With r2SCAN on r2SCAN+rVV10 geometries, we obtain for an O atom (in C5H9O2; bonded to C, and to Si of the surface) of reacted tBuCOOH (split into C5H9O2 (on Si) and H (on O)) on dried amorphous SiO2, with strained, exposed Si and 1.4 free OH per nm² (coverage 0.69 per nm²) (remark: one small patch, and a learned potential made the glass; the surface is metastable, as it has a lower form; other products may be lower) a Bader charge on O in the ground state of -1.38 e, an atoms-in-molecules (AIM) charge on O with the core vacancy present and its charge counted of -0.79 e and a Bader electrons gained by the adsorbate upon core-hole creation (overestimates the charge transfer) of 0.14.
With r2SCAN, we obtain for the (122) twin boundary in monoclinic HfO2 a r_max of interstitial sites (site centre to nearest nucleus) of 2.11 Å.
Calculations on an isolated neutral O–Ca atom pair (lowest-energy electronic solution found, head-on encounter, energy as E_CM) with scalar-relativistic MP2 (remark: not checked against measurements; less sure, as one determinant describes the pair poorly) yield an apsis of the collision at 100 eV of 0.747 Å.
Calculations on the reaction [C6H5S]* + Ru(tmm)(CO)3 → [C6H5S]Ru(tmm)(CO)2* + CO (Ru(tmm)(CO)3 = tricarbonyl(trimethylenemethane)ruthenium) at a full inhibitor layer of benzenethiol (bound by PhSH → C6H5S* + ½ H2; 5.4 per nm²) on bare copper(111) (1.48 nm² of surface per supercell) with rev-vdW-DF2//r2SCAN+rVV10 (remark: not checked against measurements; from a constrained structure, not a true saddle) yield a TS energy relative to separated reactants of 9.38 eV and an E_TS − E_IS, with the adsorbed state as initial state (IS) of 9.74 eV.
Calculations on interstitial hydrogen in amorphous InGaZnO4 quenched at 270 K/ps (in charge state +1, bonded as H–O(Ga)2 with O–Ga distances 1.85, 1.99 Å, next O 1.71 Å from H) with r2SCAN (remark: a learned potential made the glass; this method's wavenumbers just missed their lab check) yield an O-H stretching frequency in the harmonic approximation of 3356 cm-1, an oxygen–hydrogen bond length of 0.982 Å and a Bader charge of H of 0.62 e.
Calculations on the elementary step Mo(NH3)F2* → Mo(NH2)F2* + H* on β-Mo2N(001) (Mo/N termination) with rev-vdW-DF2 (remark: this method puts whole depositions too far uphill) yield a reaction energy relative to isolated adsorbed species, without coadsorbate interactions of -0.58 eV.
Calculations on gaseous SiCl2(NH2) (name: amidodichlorosilicon) with binary-encounter-Bethe (BEB) theory on Hartree-Fock orbitals with an ωB97M-V threshold (remark: not checked against measurements) yield a maximum total electron ionization cross section σ_max of 11.5 Å² and an electron energy at which the ionization cross section peaks of 70 eV.
With r2SCAN molecular dynamics, we obtain for one impact of a neutral 25 eV Ar atom on a-Si3N4 with F and NH (rearranged structure) (incident along the normal, on a line that passes 0.33 Å from H 1.0 Å below the top and 0.78 Å from N 1.8 Å below the top, slab at 0 K) (remark: not checked against measurements; the total energy wasn't well conserved; one trajectory, not a mean; a learned potential made the glass) a final kinetic energy of the scattered Ar atom of 1.61 eV and a fraction of incident energy retained by the reflected Ar of 6.4 %.